| Formula | Symmetry | Case | Method | Direction-averaged hole mass mh (harmonic mean) [m_e] |
|---|---|---|---|---|
| Ge₅STe₄ | Cm, no. 8 | ε_biax = -1.2% in the (001) plane | DFT-LDA | 0.293 |